Q: What does r2SCAN+rVV10 give for a surface Mo atom (bonded to O and 10 Mo, and to C of the adsorbate; 1.1 Å below the adsorbate-free surface's top heavy atom; one of 2 alike) beside reacted AlMe2Cl (split into CH3AlCl (on Mo and O) and CH3 (on Mo)) on 0.5 ML O(3-fold hollow)/Mo(110)-(2×1) (adsorption density 0.89 nm⁻²) (remark: other products may be lower)?
A: The Mo-O bond distance is 2.23 Å, the min. Mo-Mo bond distance is 2.59 Å, the max. Mo-Mo bond distance is 3.26 Å and the molybdenum–carbon bond distance to the adsorbate is 2.66 Å.